DFT results

the gas-phase dissociative ionization e⁻ + GaCl(NH3) → GaCl⁺ + NH3 + 2 e⁻ was studied in PBE0-D3(BJ)//ωB97X-D3(BJ) (remark: not checked against measurements), where its thermodynamic threshold (T = 0 K) equals 10.23 eV. A Zn atom (bonded to 4 O; 2.54 Å from the defect) at an O vacancy holding two H (charge 0; as two H on metals; the missing O was bonded to 1 Ga and 3 Zn; nearest metals Zn at 1.7 Å, Zn at 1.9 Å, Zn at 2.5 Å, Ga at 3.1 Å and In at 3.4 Å) in amorphous InGaZnO4 was studied in DFT-r2SCAN (remark: such values missed their lab check; a learned potential made the glass), where its ⁶⁷Zn C_Q equals 25.0 MHz and its electric field gradient asymmetry parameter equals 0.83. Within LAK on r²SCAN geometries, an In atom (bonded to 5 O at 2.12 to 2.28 Å) in amorphous InGaZnO_x (In/Ga/Zn molar ratio 10/1/1) (no defects, quench #4) (remark: such values missed their lab check, which had only other elements; a learned potential made the glass) is found to have a ¹¹⁵In nuclear quadrupole coupling constant (C_Q) of 92 MHz. Within ωB97M-V/SMD//B3LYP-D4, the first transition state in the aqueous oxidation of the Si-Ge bond of Si(OSiH3)(GeH3)2-GeH3 (a cluster model of SiGe under its native oxide) by H2O2 (3 further explicit waters, etchant at 1 mol/L, multistep oxidation; at this point: Si-O forms and 2 H transfers) is found to have a Wiberg bond order (WBO) of the silicon–germanium bond to the leaving group of 0.92, an IAO-derived charge of the silicon center of 0.68 e, an intrinsic atomic orbital (IAO) charge of the departing germanium of 0.19 e and a Wiberg bond index (WBI) for the incipient Si–O bond of 0.36. Within PBE0-D3(BJ)//ωB97X-D3(BJ), the gas-phase dissociation Si(nBu)Cl3 → SiCl3 + nBu (remark: not checked against measurements) is found to have a bond strength (BDE, 0 K) of 3.74 eV. a freestanding Hf0.5Zr0.5O2 membrane with (101) faces and 5 cation layers, derived from the tetragonal P42/nmc polymorph (alternating Hf/Zr planes, coverage of 4 O_ads (peroxo) per 45 Å² per side, indexed to a 3.6 × 3.6 × 5.2 Å cell) was studied in r²SCAN on r²SCAN+rVV10 geometries (remark: not checked against measurements; it may have no barrier to the lower form; only metastable), where its γ_surf (mean of both faces, relative to the crystal and free O2 at 0 K) equals 2.09 J/m2, its ΔE vs. bulk m-phase (P21/c) and free O2 at 0 K equals 702.4 meV per cation, its energy of the peroxide-bearing film minus that of the bare film and the O2 consumed, per added O equals 0.573 eV and its abs. face-to-face vacuum-level offset equals 0.46 eV. the gas-phase reaction BHBr2 → BBr + HBr was studied in r²SCAN+rVV10//PBE0-D3(BJ) (remark: not checked against measurements), where its reaction enthalpy Δ_rH at T = 298 K equals 362.3 kJ mol⁻¹. A C_O center in alpha-Al2O3 [R-3c, No. 167] (in the q = -2 charge state) was studied in DFT-PBEsol, where its C-Al bond length (2 nearest Al atoms) equals 1.83 Å, its C–Al bond-stretching force constant (2 nearest Al neighbours) equals 17.7 eV/Å², its distance from C to each of its 3rd to 4th closest Al neighbors equals 1.89 Å and its radial force constant per pair for the 3rd to 4th shortest C–Al distances equals 12.2 eV/Å². the breaking of the Si-N bond in a cluster model of SiCN, Si(CH3)2(NH2)-NHSiH3, on reaction with H3PO4 in the aqueous phase (3 additional explicit water molecules, 1 M etchant, associative mechanism) was studied in PBE0-D3(BJ)/SMD//B3LYP-D4 (remark: this method missed its lab check), where its ΔG of the product complex vs. separated reactants (25 °C) equals -52.6 kJ mol⁻¹. Within r²SCAN with a full core hole, an O atom (neighbours Ga at 1.86 Å (which has 4 O), Ga at 1.87 Å (4 O), In at 2.12 Å (6 O)) in amorphous InGaZnO_x (In/Ga/Zn molar ratio 2/1/1) (pristine, quenched model 2, 1 eV broadening, energies calibrated against the measured ZnO peak) (remark: not checked against measurements; a learned potential made the glass) is found to have a X-ray absorption cross-section σ at O K-edge peak 1 of 3 of 0.99 Mb, a cross section at the 2nd of 3 maxima in the O K-edge NEXAFS of 1.13 Mb and an O K-edge absorption cross section at the 3rd of 3 peaks of 0.39 Mb. Within r²SCAN+rVV10, non-polar orthorhombic (Pbcn) HfO2 with Ta on 6.25% of the cation sites and N on 3.12% of the anion sites (stress-free, one quasi-random Hf30Ta2O62N2 cell) is found to have an average effective coordination number of N of 2.5 and a mean bond distance of N to its bonded neighbours of 1.993 Å. Within scalar-relativistic CCSD(T), the phosphorus–xenon neutral-atom pair in isolation (lowest-energy electronic solution found, vs. two non-interacting atoms) (remark: not checked against measurements) is found to have an interaction energy at a separation of 1.8 Å of 8.523 eV, an interaction energy at a separation of 2 Å of 4.378 eV, an interaction energy at a separation of 2.2 Å of 2.589 eV, an interaction energy at a separation of 2.4 Å of 1.873 eV, an interaction energy at a separation of 2.6 Å of 1.419 eV and an interaction energy at a separation of 2.8 Å of 0.808 eV. An inhibitor layer of (dimethylamino)trimethylsilane (bound by SiMe3(NMe2) + H* → SiC3H9* + C2H7N) on amorphous Si2N2O with surface coverages of 1.7 nm⁻² for NH2, 3.4 nm⁻² for OH and 3.4 nm⁻² for NH (simulation cell cross-section 1.18 nm²) was studied in r²SCAN+rVV10 (remark: this method missed its lab check on layers' densities and losses; one patch of a glass that a learned potential made; the slab has a lower form), where its reaction energy per additional molecule on increasing the coverage from 0 to 0.8 nm⁻² equals -1.01 eV, its reaction energy per additional molecule on increasing the coverage from 0.8 to 1.7 nm⁻² equals -0.84 eV, its reaction energy per additional molecule on increasing the coverage from 1.7 to 2.5 nm⁻² equals -0.45 eV and its reaction energy per additional molecule on increasing the coverage from 2.5 to 3.4 nm⁻² equals 0.16 eV. Within RPBE//rev-vdW-DF2, cyclo[CH(O)CH2CH2CHCHCH]* → cyclo[CCH(O)CH2CH2CHCH]* + H* on Ru(10-11) (remark: not checked against measurements) is found to have a reaction energy at infinite separation of the adsorbed species of -0.07 eV. An O atom (neighbours Zn at 1.89 Å (which has 4 O), Zn at 1.89 Å (3 O), Zn at 1.91 Å (4 O); 3.76 Å from the defect) at an O vacancy (charge +1; the missing O was bonded to 4 Zn; nearest metals Zn at 1.6 Å, Zn at 2.1 Å, Zn at 2.7 Å, Zn at 2.7 Å and Ga at 3.2 Å) in Ga-Zn-O in the amorphous phase (Ga:Zn at. ratio 1:5) was studied in LAK on r²SCAN geometries (remark: not checked against measurements; a learned potential made the glass; this form is never the stable one in HSE06), where its one-third of the trace of the ¹⁷O hyperfine tensor equals -27.2 MHz, its ¹⁷O hyperfine coupling A_xx (smallest-magnitude principal value) equals -19.9 MHz, its principal ¹⁷O HFCC (middle in magnitude) equals -20.2 MHz and its principal ¹⁷O HFCC (largest in magnitude) equals -41.5 MHz. Within HSE06 on r²SCAN geometries, 3.0×10²¹ cm⁻³ Te-doped SiC (polytype 4H, P63mc, Si-site dopant fraction 6.25%) (periodic supercell, dopant charge state q = 0, k site next to 4 C, undoped r2SCAN cell parameters, site point group C_s, SOC not included) (remark: not checked against measurements) is found to have a calculated E_g (undoped host) of 3.137 eV.